ωB97X-D3(BJ) predicts that gaseous InH3(C2H4)⁻ (doublet, anion of: (ethylene)trihydridoindium) has a Hirshfeld spin population on the ethylene ligand of 0.85.